Computed values

Q: What does DFT-r2SCAN give for V2InO6 (space group C2/m, monoclinic) (biaxially strained by +0.75% in the (001) plane)?
A: The average DOS within approximately ±0.2 eV of the Fermi level is 0.258 states/eV per atom, the DOS spin polarization near EF is 100 %, the largest single-site spin moment (m_max) is 0.548 μB, the strain energy Es is 1.166 meV atom⁻¹ and the direction-averaged in-plane stress σip (positive for tension) is 2.306 GPa.